DFT results

When Sc2AgAuAl2 (space group P3) is calculated with DFT (r2SCAN) (remark: doubtful), the formation energy referenced to the P-62c phases of ScAuAl and ScAgAl is 2.062 meV per atom.